Simulation summary

According to transition-state theory on optB88-vdW//r2SCAN+rVV10, the reaction [C7H5O]* + Ru(tmm)(CO)3 → [C7H5O]Ru(tmm)(CO)2* + CO (Ru(tmm)(CO)3 = tricarbonyl(trimethylenemethane)ruthenium) at a full inhibitor layer of benzaldehyde (bound by benzaldehyde → C7H5O* + ½ H2; 2.5 per nm²), less one molecule per cell, on bare Ru(0001) (1.57 nm² cell, gas at 10 Pa) (remark: not checked against measurements; with estimated vibrations) has a log10 of net reaction events per site per second at 150 °C, disregarding competing reactions of -10.8, a log10 of net reaction events per site per second at 250 °C, disregarding competing reactions of -9.0 and a log10 of net reaction events per site per second at 350 °C, disregarding competing reactions of -7.7.
According to transition-state theory on optB88-vdW//r2SCAN+rVV10, the reaction O-H* + HfI4 → O-HfI3* + HI on amorphous SiO2 with 4.1 OH per nm² (1.45 nm² cell, gas at 10 Pa) (remark: r2SCAN+rVV10 missed its lab check on sticking probabilities; one patch of a glass that a learned potential made; the adsorbed and transition states count from slightly different forms of the surface; the slab has a lower form) has a log10 of net reaction events per site per second at 150 °C, disregarding competing reactions of 4.0, a log10 of net reaction events per site per second at 250 °C, disregarding competing reactions of 3.9, a log10 of net reaction events per site per second at 350 °C, disregarding competing reactions of 3.9 and a log10 of net reaction events per site per second at 450 °C, disregarding competing reactions of 3.9.
According to transition-state theory on optB88-vdW//r2SCAN+rVV10, the reaction N-H* + Ru(EtCp)2 → N-Ru(EtCp)* + EtCpH (Ru(EtCp)2 = bis(ethylcyclopentadienyl)ruthenium) at a full inhibitor layer of HCOOH (bound by HCOOH + NH2* → CHO2* + NH3; 4.3 per nm²), less one molecule per cell, on amorphous Si3N4 with 4.3 NH2 and 4.3 NH per nm² (1.16 nm² cell, gas at 10 Pa) (remark: not checked against measurements; an unconfirmed saddle; crowded by its periodic images; its edge-sharing tetrahedra may be unusually reactive; one patch of a glass that a learned potential made; the separated products may be too high; the slab has a lower form; with estimated vibrations) has a log10 of net reaction events per site per second at 150 °C, disregarding competing reactions of -20.5, a log10 of net reaction events per site per second at 250 °C, disregarding competing reactions of -16.6 and a log10 of net reaction events per site per second at 350 °C, disregarding competing reactions of -14.2.
At the transition-state theory on HSE06-D3(BJ)//r2SCAN+rVV10 level, the reaction O-H* + AsH3 → O-AsH2* + H2 on amorphous HfO2 with 6.7 OH per nm² (1.19 nm² cell, gas at 10 Pa) (remark: r2SCAN+rVV10 missed its lab check on sticking probabilities; a lower path may exist; one patch of a glass that a learned potential made; with estimated vibrations) shows a log10 of net reaction events per site per second at 150 °C, disregarding competing reactions of -19.8, a log10 of net reaction events per site per second at 250 °C, disregarding competing reactions of -15.8, a log10 of net reaction events per site per second at 350 °C, disregarding competing reactions of -13.1 and a log10 of net reaction events per site per second at 450 °C, disregarding competing reactions of -11.1.
At the transition-state theory on HSE06-D3(BJ)//r2SCAN+rVV10 level, the reaction O-H* + AlMe2(OiPr) → O-AlMe(OiPr)* + CH4 (AlMe2(OiPr) = isopropoxodimethylaluminium) at a full inhibitor layer of bis(dimethylamino)dimethylsilane (bound by SiMe2(NMe2)2 + H* → SiC4H12N* + C2H7N; 1.8 per nm²) on a-Al$_2$O$_3$ with an OH site density of 7.2 sites/nm² (1.11 nm² periodic slab, gas held at 10 Pa) (remark: not checked against measurements; one patch of a glass that a learned potential made; the slab has a lower form; with estimated vibrations) shows a log10 of net reaction events per site per second at 150 °C, disregarding competing reactions of 0.9, a log10 of net reaction events per site per second at 250 °C, disregarding competing reactions of 3.1 and a log10 of net reaction events per site per second at 350 °C, disregarding competing reactions of 3.0.